Computed values

Calculations on La4CoBiSb (space group Amm2) (+1.5% uniaxial strain along [100]) with SOGGA11 yield an electronic density of states near the Fermi level (within about 0.2 eV) of 0.704 states/eV per atom. Calculations on MoMg₆ (space group Fm3̄m) with revTPSS yield an electronic density of states near the Fermi level (within about 0.2 eV) of 0.927 states/eV per atom. Calculations on CuZnO₂ (space group P3m1) (uniaxial [11̄00] strain of -2%) with r2SCAN yield an electronic density of states near the Fermi level (within about 0.2 eV) of 0.654 states/eV per atom, an avg. Fermi velocity vF of 2.238 10⁵ m/s, a strain energy Es of 1.321 meV/atom and a tension-positive uniaxial stress of -1.824 GPa. Calculations on simple cubic Si (+2.25% (001) biaxial strain, out-of-plane dimension fixed) with optB88-vdW yield an electronic density of states near the Fermi level (within about 0.2 eV) of 0.472 states/eV per atom and an avg. Fermi velocity vF of 12.62 10⁵ m/s.